DFT results

At the r²SCAN level, GaKSiS<sub>4</sub> (I-4) shows a m<sub>h</sub>* (harmonic average over directions) of 1.754 m₀, a Hill-averaged shear modulus G<sub>H</sub> of 16.34 GPa, an E<sub>Hill</sub> of 41.16 GPa, an elastic stiffness c11 of 60.35 GPa and an elastic stiffness c12 of 17.27 GPa.
According to PET-OMat-S (machine-learned potential), PtNi<sub>3</sub>La<sub>4</sub>O<sub>10</sub> (P-1) has a volume per atom of 13.5 Å³/atom.
At the GGA-PBEsol level, VMnInF<sub>6</sub> (P312) shows a max. atomic spin moment m<sub>s</sub> of 4.524 Bohr magnetons.
According to GGA-PBEsol, In2Al5As6P (R3m) has a ΔE<sub>f</sub> of -0.36 eV/atom.